Simulation summary

| compound | symmetry | theory | atomic volume [Å^3/atom] |
|---|---|---|---|
| Na3TaSe4 | No. 121 | HSE06 | 32.6 |